Calculated properties

compound & symmetry & system & theory & minimum V–As interatomic distance in charge state 0 [angstrom] & V displacement from the ideal lattice site, charge state 0 [angstrom] & minimum V–As interatomic distance in charge state -1 [angstrom] & V displacement from the ideal lattice site, charge state -1 [angstrom] \\
\hline
ordered AlSb$_{0.125}$As$_{0.875}$ & F$\bar{4}$3m, no. 216 & vanadium substituting for aluminum, ordered alloy, 16e Wyckoff site, mixed As3Sb1 coordination shell, average bond length 2.49 Å & HSE06 & 2.47 & 0.08 & 2.51 & 0.22 \\